C$_{2}$InPTi$_{4}$ (P-6m2) / PET-OMat-S (machine-learned potential) / formation energy: -0.87 eV atom⁻¹